Simulation summary

| Formula | Method | Work of separation [J/m²] | Shortest distance across [Å] | Interface dipole [eV] |
|---|---|---|---|---|
| P63mc CuI(0001)A on R-3c Al2O3(0001), fit 2 | r2SCAN+rVV10 | 0.580 | 2.09 | 0.971 |